compound	space group	case	method	cubic force at classical thermal amplitudes (% of harmonic)	percent of heat-carrying phonon scattering due to four-phonon processes	coherences' conductivity κC as a percentage of total lattice thermal conductivity
monoclinic ordered SnSe0.5S1.5	Cm	evaluated at temperature T = 600 K	r2SCAN+rVV10	23	8	4
tetragonal AlCuSe4Zn2	I-42m	evaluated at temperature T = 300 K	r2SCAN meta-GGA	21	14	2
MoO3	R3c	at 300 K	r2SCAN meta-GGA	14	10	5
spinel Cr2Se4Zn	-	evaluated at temperature T = 600 K	r2SCAN meta-GGA	24	10	4
orthorhombic BaP4Te2	Pnma	evaluated at temperature T = 600 K	r2SCAN+rVV10	24	20	15
CaSc2O4	Fd-3m	at 600 K	r2SCAN meta-GGA	21	6	13
Hg3AsSe4I	P63mc	at 300 K	r2SCAN+rVV10	21	36	23
tetragonal AlCuGeSe4	I-4	evaluated at temperature T = 300 K	r2SCAN meta-GGA	18	9	1
rhombohedral NaS2Sc	R-3m	evaluated at temperature T = 600 K	r2SCAN meta-GGA	27	23	8
hexagonal CN2Ni	P6_3/mmc	evaluated at temperature T = 600 K	r2SCAN meta-GGA	22	18	8
PbVO3Cl	Pnma	at 300 K	r2SCAN+rVV10	14	13	15
SrAu2S2	I41/amd	at 300 K	r2SCAN+rVV10	24	25	8
Cu2ZnSnS4	I-42m	at 600 K	r2SCAN meta-GGA	30	31	5
rhombohedral SSb2Te2	R-3m	evaluated at temperature T = 300 K	r2SCAN+rVV10	18	14	13
rhombohedral BeS4Zn3	R3m	evaluated at temperature T = 600 K	r2SCAN meta-GGA	26	21	3
BaLa2ZnS5	I4/mcm	at 600 K	r2SCAN meta-GGA	25	15	36
Bi2MnS4	C2/m	at 300 K	r2SCAN meta-GGA	20	11	21
SrCaCoF7	Pnma	at 300 K	r2SCAN+U	21	25	53
orthorhombic CoCu2O3	Pmmn	evaluated at temperature T = 600 K	r2SCAN+U	29	17	8
trigonal BaBiO6Sb	P-31c	evaluated at temperature T = 300 K	r2SCAN meta-GGA	14	6	4
Mn4GeSe8	F-43m	at 300 K	r2SCAN meta-GGA	23	4	11
monoclinic Be2O10P3Rb	C2/c	evaluated at temperature T = 300 K	r2SCAN meta-GGA	13	15	15
Co7Nb6 mu phase	-	evaluated at temperature T = 300 K	r2SCAN meta-GGA	12	6	2
tetragonal Ga2Te3	I4_1md	evaluated at temperature T = 300 K	r2SCAN+rVV10	20	21	6